Simulation summary

With r2SCAN+rVV10 on rev-vdW-DF2 geometries, we obtain for an ordered monolayer of the alkyne C14H26 (Ge-H* + R-C≡CH → Ge-CH=CHR*, R = dodecyl) on Ge(111), with one H on each top Ge atom (4.81 molecules per nm², 2 per cell) (remark: not checked against measurements) a SAM formation energy per molecule vs the unfunctionalized surface and gas-phase precursor (negative if exothermic) of -3.06 eV.

With BEEF-vdW on rev-vdW-DF2 geometries, we obtain for an ordered monolayer of the phosphonic acid C4H11O3P (R-PO(OH)2 → RPO3* + H2, R = butyl) on clean gold (111) surface (3.92 × 10¹⁴ molecules/cm², 2 per cell) (remark: not checked against measurements; without the herringbone reconstruction) a SAM formation energy per molecule vs the unfunctionalized surface and gas-phase precursor (negative if exothermic) of 1.48 eV and a work function of the unfunctionalized surface of 5.39 eV.